1. SrCaRuCuO6 (space group R3): TM (remark: doubtful: the cell isn't fully relaxed) net magnetic moment μ 0.36 μ_B/atom
2. Ni2Cu(101) (space group I4_1/amd, no. 141), 10.3 Å thin film: r2SCAN net magnetic moment μ 0.42 μ_B/atom
3. Fe2In3GaSe8 (space group C2, no. 5): HSE06 net magnetic moment μ 0.57 μ_B/atom
4. HfAu2Zn, (110) film, about 9 Å thick, with Mn for the outermost Hf: PBEsol net magnetic moment μ 0.57 μ_B/atom
5. FePd2Au(110) (space group P4/mmm, no. 123), 7.8 Å thin film: PBEsol net magnetic moment μ 0.93 μ_B/atom
6. MnPb2 (space group I4/mcm, no. 140): TASK (remark: not the ground state) net magnetic moment μ 1.35 μ_B/atom
7. BaVO3 (space group R-3m, no. 166): r2SCAN net magnetic moment μ 0.20 μ_B/atom
8. Rb2TiF5(010) (space group Immm, no. 71), 15.8 Å thin film: r²SCAN+D3(BJ)-ATM net magnetic moment μ 0.12 μ_B/atom
9. MoCo5 (space group P-62m), (10-10) surface, 7.5 Å film: r2SCAN net magnetic moment μ 1.31 μ_B/atom
10. Mn3Ga2Al2 (space group C2/m, no. 12): PBEsol net magnetic moment μ 0.96 μ_B/atom
11. Pt4Ni3Ga(100) (space group I4/mmm, no. 139), 9.6 Å thin film: r2SCAN net magnetic moment μ 0.45 μ_B/atom
12. Fe2Pt2Ni3 (space group I4/mmm), (001) surface, 12.4 Å film: BEEF-vdW net magnetic moment μ 1.19 μ_B/atom
13. AgFeO2 (space group C2/c): r2SCAN net magnetic moment μ 1.24 μ_B/atom
14. cobalt(10-11) (space group P6/mmm, no. 191), 9.8 Å thin film: PBEsol+SOC net magnetic moment μ 1.69 μ_B/atom
15. IrNi5 (space group P-62m), (10-10) surface, 11.3 Å film: PBEsol net magnetic moment μ 0.65 μ_B/atom
16. TaMn2Co3 (space group Cmmm): PBEsol net magnetic moment μ 1.62 μ_B/atom